Formula  System  Theory  Remark  Substrate work function before coating [eV]
pristine (111) facet of Al  ordered monolayer of the carboxylic acid C13H26O2 (R-COOH → RCOO* + ½ H2, R = dodecyl), 1-molecule cell, 4.84 molecules/nm²  r2SCAN+rVV10 on rev-vdW-DF2 geometries  not checked against measurements  4.21
pristine (111) facet of Ir  ordered monolayer of the phosphonic acid C11H25O3P (R-PO(OH)2 → RPO3H* + ½ H2, R = undecyl), 2-molecule cell, 4.49 molecules/nm²  optB88-vdW on rev-vdW-DF2 geometries  not checked against measurements; noisy by about 0.05 eV  5.77
bare (110) surface of RuAl  ordered monolayer of the thiol C12H26S (R-SH → RS* + ½ H2, R = dodecyl), 1-molecule cell, 3.99 molecules/nm²  optB88-vdW on rev-vdW-DF2 geometries  not checked against measurements; r2SCAN+rVV10's magnetism here may be an artefact; noisy by about 0.05 eV  4.92
bare WC(0001), ending in W  ordered monolayer of the phosphonic acid C18H39O3P (R-PO(OH)2 → RPO3H* + ½ H2, R = octadecyl), 4.55 molecules per nm², 1 per cell  optB88-vdW on rev-vdW-DF2 geometries  not checked against measurements; noisy by about 0.05 eV  5.07
pristine (0001) facet of Ti  ordered monolayer of the amine C10H6F17N (R-NH2 → RNH2*, R = 1H,1H,2H,2H-perfluorodecyl), 1-molecule cell, 2.69 molecules/nm²  r2SCAN+rVV10 on rev-vdW-DF2 geometries  not checked against measurements; r2SCAN+rVV10's magnetism here may be an artefact  4.62
pristine (10-10) facet of Ru  ordered monolayer of the phosphonic acid C4H11O3P (R-PO(OH)2 → RPO3H* + ½ H2, R = butyl), 2-molecule cell, 3.49 molecules/nm²  optB88-vdW on rev-vdW-DF2 geometries  not checked against measurements; noisy by about 0.05 eV  5.04
tetragonal W2N of β-Mo2N type, bare (001) surface  ordered monolayer of the carboxylic acid C7H6O2 (R-COOH → RCOO* + ½ H2, R = phenyl), 2-molecule cell, 3.64 molecules/nm²  rev-vdW-DF2  not checked against measurements  4.23
pristine (111) facet of Ag  ordered monolayer of the alcohol C4H10O (R-OH → RO* + ½ H2, R = butyl), 2-molecule cell, 5.56 molecules/nm²  optB88-vdW on rev-vdW-DF2 geometries  not checked against measurements; noisy by about 0.05 eV  4.79